Computed values

At the optB88-vdW level, orthorhombic Ir6NiRu (space group Cmmm) (remark: doubtful: it includes the strain energy of another functional's geometry) shows a mixing enthalpy with respect to I4/mmm Ir3Ni and I4/mmm Ir3Ru of 10.74 meV atom⁻¹.